{"compound": "α-Al2O3", "space_group": "R-3c", "system": "Y on Al's site, charge +1, spin 1/2, about C1 symmetry, nucleus: Al with 5 O at 1.79 to 2.00 Å, 2.34 Å from the atom with the most spin", "method": "HSE06", "remark": "the isotropic part lacks core polarization", "a_iso(²⁷Al) [MHz]": -16.4, "axial hyperfine coupling constant b of ²⁷Al with A∥ = a + 2b [MHz]": 0.34}